Calculated properties

Task: estimate the optB88-vdW//rev-vdW-DF2 result for the transfer of one CH3CH(CH2)CH3 ligand from adsorbed Al(CH3CH(CH2)CH3)(CH3) to the Al-terminated γ-TiAl(110) surface to leave adsorbed Al(CH3) (remark: this method puts whole depositions too far uphill).
Answer: reaction energy (each species adsorbed separately) -0.08 eV

Task: estimate the r2SCAN on r2SCAN+rVV10 geometries result for a vacuum-separated ZrO2 (111) slab containing 5 cation planes and constructed from the cubic structure (space group Fm-3m) (at +1.5% biaxial strain, bare, held to its symmetry) (remark: not checked against measurements).
Answer: energy of the equally strained crystal that it was cut from relative to the bulk monoclinic (P21/c) phase without strain 178.1 meV per cation

Q: What does HSE06+D3(BJ)//r2SCAN+rVV10 give for a supported Co_4 cluster on a single layer of WS2 (unreacted with the surface) (remark: the same calculation in r2SCAN+rVV10 missed its lab check)?
A: The energy of the heaped or upright form less the flat-lying form is -0.87 eV.

Task: estimate the r2SCAN+rVV10 result for tetragonal (P42/nmc) HfO2 with Y on 18.8% of the cation sites and compensating vacancies on 4.69% of the O sites (stress-free, one quasi-random Hf26Y6O61 cell) (remark: the tetragonal cell is distorted, and is tetragonal only on average; nearer to cubic than to tetragonal).
Answer: density 9.512 g/cm³ and effective polar phonon frequency 246 cm-1

Task: estimate the RPBE on PBEsol geometries result for the 1/2⟨110⟩ edge dislocation in Pt (Fm-3m) (Burgers vector 1/2⟨110⟩, line along ⟨112⟩, glide plane (111), dipole array with cores 25 Å apart) (remark: not checked against measurements).
Answer: line energy (core and elastic parts) 0.669 eV/Å

Q: What does optB88-vdW//rev-vdW-DF2 give for CH3C(CH)(CH3)NH2_ads on copper (111) (remark: the same calculation in rev-vdW-DF2 missed its lab check)?
A: The formation energy (against CH4(g), NH3(g) and H2(g)) is 3.53 eV.

Q: What does ωB97M-V//ωB97X-D3(BJ) give for gaseous CH3CHNC(CH3)NHCH(CH3)2 (remark: not checked against measurements)?
A: The adiabatic electron affinity is 0.00 eV.

Q: What does r2SCAN ΔSCF on HSE06 geometries give for a Zn atom (bonded to 5 O at 1.89 to 2.29 Å; 0.4 Å into the amorphous InGaZn4O7 from the interface) in a stack of a-Al2O3/a-InGaZn4O7 stack (remark: atoms' shifts narrowly missed their lab check; one small model of the interface)?
A: The core-level Zn 2p binding-energy shift (relative to the mean line inside the amorphous InGaZn4O7) is 0.41 eV.